Calculated properties

trigonal Bi2Ge2Te5 / r2SCAN+D4 / net magnetization: 0.0 μB/atom
cubic Zn3Nb3N (#227) / r2SCAN+rVV10 / ρ_calc: 8.35 g/cm^3 / E_hull (compound itself excluded from the hull): -34 meV per atom / atomization energy per atom: 4.95 eV/atom / density of states at the Fermi level: 0.58 per eV per atom
cubic TiRu2Ge(1 0 0) surface (#225) / r2SCAN+rVV10 / specific surface energy: 3.2 J m⁻²
triclinic Sr3Mg8CrP8O32 (#2) / PBE0 / theoretical band gap: 4.5 eV
cubic Sc4C3 (#220) / QSGW with the vertex / bandgap E_g (QSGW + vertex): 1.08 eV / minimum direct band gap from QSGW with vertex corrections: 1.08 eV
orthorhombic HoSeBr(0 0 1) surface (#59) / r2SCAN+rVV10 / specific surface energy: 0.1 J m⁻²
orthorhombic Sn3In3Gd2 (#47) / r2SCAN+rVV10 / elongation of the equilibrium crystal habit: 1.01 / particle flatness (Wulff model): 1.01 / ⟨γ⟩_Wulff: 0.775 J m⁻² / 5 nm particle formation energy: -0.369 eV/atom / sphericity Ψ of the equilibrium particle shape: 0.91
beta-dimolybdenum nitride(0 0 1) surface / r2SCAN meta-GGA / oxygen adsorption energy calculated with the r²SCAN functional: -0.70 eV / carbon adsorption energy calculated with the r²SCAN functional: 1.18 eV / carbon adsorption energy minus oxygen adsorption energy with the r2SCAN meta-GGA functional: 1.88 eV